[r2SCAN+D3(BJ)] NbTa₃Hf₃C₇ (P1), neutral Nb-on-Hf antisite (site 1 of 3), 28-atom supercell: density of electronic states g(E) within roughly 0.4 eV on either side of the Fermi level = 0.273 states/eV per atom
[PBEsol] LT-PtTiGe, Sc replacing Pt, substitution level 1/8: cell spin magnetic moment = 3 Bohr magnetons, maximum spin magnetic moment on a single atom = 0.482 Bohr magnetons